First-principles data

According to AMSET without the carriers' screening of phonons (r2SCAN's bands fitted to HSE06's, with spin-orbit coupling), MgGeP2 (space group I-42d) has a fraction of hole scattering due to polar phonons in the pure crystal at 600 K of 91 %, an AMSET p-type PF_best/PF_worst at 600 K and the optimal doping for the best axis of 1.0, an AMSET best-axis power factor S²σ at optimal hole doping at 600 K of 21.0 μW/(cm K²), a hole conductivity σ_p from AMSET (10¹⁹ holes/cm³, 600 K) of 51 S/cm and a hole drift mobility μ computed using AMSET at a carrier density of 10¹⁹ cm⁻³ and 600 K of 32 cm² V⁻¹ s⁻¹.

At the AMSET without the carriers' screening of phonons (r2SCAN's bands fitted to HSE06's, with spin-orbit coupling) level, Zn₂SiS₄ (space group I4̄2m) shows a fraction of hole scattering due to polar phonons in the pure crystal at 600 K of 98 %, an AMSET p-type PF_best/PF_worst at 600 K and the optimal doping for the best axis of 1.1, an AMSET best-axis power factor S²σ at optimal hole doping at 600 K of 6.5 μW/(cm K²), a hole conductivity σ_p from AMSET (10¹⁹ holes/cm³, 600 K) of 5 S/cm and a hole drift mobility μ computed using AMSET at a carrier density of 10¹⁹ cm⁻³ and 600 K of 3 cm² V⁻¹ s⁻¹.